Computed values

clean W(110) surface, C atom (in CO; bonded to O, and to 4 W of the surface) of the adsorbed product of the step Co(C5H5)(CO)* → Co(C5H5)* + CO* (earlier: CoCp(CO)2 dissociates at its bond to CO), adsorbate coverage of 0.88 per nm² by r2SCAN+rVV10 (remark: the product may have lower forms) -> C–O bond length 1.26 Å, distance from C to the nearest surface W atom 1.98 Å, longest C–W(surf) bond length 2.69 Å, height z (z = 0 at the top heavy atom of the adsorbate-free surface) 1.5 Å
clean Ir(111) surface, C atom (in C3NiO3; bonded to O and Ni, and to Ir of the surface; one of 2 alike) of the adsorbed product of the step Ni(CO)4 → Ni(CO)3* + CO*, adsorbate coverage of 0.98 per nm² by r2SCAN+rVV10 (remark: the product may have lower forms) -> C–O bond length 1.16 Å, C–Ni bond length 2.01 Å, bond length between adsorbate C and surface Ir 1.92 Å, height z (z = 0 at the top heavy atom of the adsorbate-free surface) 2.1 Å